First-principles data

Formula & Space group & Case & Functional & Result \\
\hline
ReIrGa₆ & Pmn2₁, No. 31 & - & HSE & theoretical smallest direct gap 1.34 eV \\
orthorhombic CsPbBr3 & Pnma & - & HSE & theoretical smallest direct gap 2.65 eV \\
KRe₂ON₃ & Pm, No. 6 & no spin & r²SCAN+rVV10 & theoretical smallest direct gap 1.73 eV \\
MgCl₂·H₂O & P2₁, No. 4 & - & HSE & theoretical smallest direct gap 6.77 eV \\
Na₂GeN₂ & I4̄2d, No. 122 & - & HSE & theoretical smallest direct gap 3.10 eV; density 3.89 g/cm³; E_hull (compound itself excluded from the hull) 57 meV atom⁻¹ \\
Sr2ZnN2 & I4/mmm & - & r²SCAN & theoretical smallest direct gap 1.14 eV \\
Bi₂Sn₂Te₅ & P3m1, No. 156 & - & HSE & theoretical smallest direct gap 0.06 eV \\
TlAuCl₂ & Cmme, No. 67 & - & r²SCAN & theoretical smallest direct gap 1.90 eV; theoretical E_g (with SOC) 1.33 eV \\
Fr₂PtTe₂ & Immm, No. 71 & - & HSE & theoretical smallest direct gap 2.27 eV \\
CuMnTeI & I2₁2₁2₁, No. 24 & - & HSE & theoretical smallest direct gap 2.57 eV; density 5.03 g/cm³ \\
RbK2Mg2F7 & I4/mmm & - & HSE & theoretical smallest direct gap 9.14 eV \\
SeOBrCl₃ & P1, No. 1 & - & HSE & theoretical smallest direct gap 3.29 eV \\